{"compound": "Si(100)-(2×1) with one OH and one H coadsorbed on each dimer in a non-alternating arrangement along the row", "system": "Br atom (bonded to Si of the surface; one of 2 alike) of reacted Br2 (split into 2 × Br (on Si)), adsorbed at a surface density of 0.85 × 10¹⁴ per cm²", "method": "r2SCAN on r2SCAN+rVV10 geometries", "remark": "the surface is metastable, as it has a lower form; other products may be lower", "Bader charge on Br in the ground state [e]": -0.69, "Bader charge of Br with the core hole (hole charge included) [e]": 0.01, "Bader electrons gained by the adsorbate upon core-hole creation (overestimates the charge transfer)": 0.28}
{"compound": "α-Al2O3", "space_group": "R-3c", "system": "(Cl_O + Y_Al) complex, charge +2, spin 1/2, about C1 symmetry, nucleus: O with 3 Al at 1.87 to 2.00 Å, with the most spin", "method": "HSE06", "p-orbital spin population in the atom's PAW sphere [electrons]": 0.568}
{"compound": "SiH3SiH2SiH2 adsorbed on Si-terminated PtSi(011) (axes b < a < c) precovered with 4.4 PF3 per nm²", "system": "slab cell with a surface area of 1.58 nm²", "method": "rev-vdW-DF2", "remark": "an adsorbed state may be short-lived; the layer has a lower arrangement that the search missed; the search may have missed a lower arrangement of the layer", "net Bader charge of the adsorbate [e]": 0.12, "change in work function due to adsorption [eV]": -0.14, "highest harmonic vibrational frequency of the adsorbate [cm-1]": 2167}
{"compound": "rearranged, initially bare monoclinic ZrO2(001) surface at an adsorbed HF coverage of 8.4 nm⁻²", "system": "removal of one surface atom as ZrF4(g), 1.07 nm² slab cell", "method": "r2SCAN+rVV10", "remark": "not checked against measurements; a rebuilt layer, which a real surface needn't reach; an upper bound", "removal energy at the easiest site found, with any ligands taken from the surface [eV]": 4.50}
{"compound": "complex of Ni_Mo and a nearby H adatom in unsupported monolayer 2H-MoS2", "method": "r2SCAN+rVV10", "remark": "not checked against measurements", "binding energy of the complex (isolated defects minus complex) for neutral defects [eV]": 2.21}
{"compound": "subsurface interstitial H under the Ir(111) surface", "system": "1.7 H atoms/nm², most stable site 2.15 to 4.3 Å deep", "method": "RPBE on rescaled rev-vdW-DF2 geometries", "E_abs(H) vs. ½ H2(g) (exothermic if < 0) [eV]": 1.11}
{"compound": "AlN(0001), with NH2 on three in four of the top Al atoms and NH3 on the rest", "system": "recoil ejection of NH2 from the surface, kick along the outward normal to the group NH2 as a whole, which has 1 N-Al bond to the surface and whose N lies 0.57 Å below the highest atom, 1.00 nm² cell at 0 K", "method": "r2SCAN+rVV10 on r2SCAN geometries", "remark": "not checked against measurements", "frozen-fragment dissociation energy for loss of neutral NH2 [eV]": 4.68}
{"compound": "O2 interstitial in amorphous Ga-Zn oxide with a cation ratio of Ga:Zn = 5:1", "system": "averaged over void-adjacent sites", "method": "DD-PBE0", "remark": "a learned potential made the glass; not checked against measurements, and a related check on crystals missed", "effective Hubbard correlation energy U of the defect [eV]": 0.25}